DFT results

According to r2SCAN, La₄OsRhFe₂Si₈ (Cm) (ε_biax = +1.5% in the (001) plane, all other strains zero) has an avg. NN distance rNN of 2.579 Å, a minimum first-shell coordination distance d_min of Rh of 2.348 Å and a longest Rh bond length in the first coordination shell of 2.412 Å.
According to PBEsol, PtCoNi₂Si₈ (R-3m) (P = 6 GPa) has a mean atomic volume of 13.1 Å^3/atom.
According to PBEsol, Sn7Se5Te2 (R-3m) (+2.25% shear strain between [0001] and [1-100]) has a strain energy of 2.151 meV per atom and a stress in shear of 1.103 GPa.
At the r2SCAN level, WPtNi₂Ge₂ (P4mm) shows an E_f of -0.08 eV/atom.
At the PBEsol+DMFT level, CrFePt2 (Pmmn) shows a maximum dynamically screened moment of a d shell in the paramagnetic state of 2.041 Bohr magnetons and a max. d-shell μ_inst of 2.582 Bohr magnetons.
At the r2SCAN+D3(BJ) level, C₁₈H₄F₄N₄S₄ (P-1) (P = 1.5 GPa) shows a calculated minimum direct energy gap of 1.484 eV.
According to PBEsol+D3, Sr2Al2Te5 (P-3m1) (on the lattice of Ca2Al2Te5) has a calculated minimum direct energy gap of 0.275 eV.
According to rSCAN, Ba₂AgAuTe₂F₂ (P-4m2) has a CBM effective mass of 0.29 m₀.
At the HSE06 level, Sn₂Ge (Fm-3m) shows a calculated energy band gap of 0.00 eV.
At the HSE06 level, Sc₂Zr₃Co₂ (C2/m) (P = 4.5 GPa) shows an average DOS within approximately ±0.2 eV of the Fermi level of 0.809 states/eV per atom.
At the r2SCAN level, WMo2 (P-1) shows a cell parameter a of 2.739 Å, a lattice parameter b of 5.245 Å, a lattice constant c of 6.884 Å, a mass density of 13.17 g/cm^3 and an avg. NN distance rNN of 2.735 Å.
According to r2SCAN, Hf₃FeIr₂ (P4/mmm) (+2.4% (001) biaxial strain) has a mean atomic volume of 17.0 Å^3/atom.